Calculations on NaAsS2 in P21/c with r2SCAN+rVV10 yield a magnetization M of 0.00 μB/atom.